Task: estimate the DFT-r2SCAN result for TiFe6Al6 (P6/mmm).
Answer: volume 13.5 Å³/atom

Q: What does DFT-r2SCAN give for Co5Pt (P-62m)?
A: The volume is 11.6 Å³/atom.

Q: What does r2SCAN+U give for La2CuTiO6 (P21/c)?
A: The volume is 12.3 Å³/atom.

Q: What does DFT-r2SCAN give for La$_3$Ir$_9$Pb$_2$B$_4$ (C2/m, monoclinic) (nonmagnetic calculation)?
A: The volume is 16.4 Å³/atom.